{"compound": "Ba2Pd3Ag", "space_group": "R-3m", "method": "DFT (r2SCAN)", "ε_2^inter(3 eV)": 13, "ε_2^inter(5 eV)": 5.4}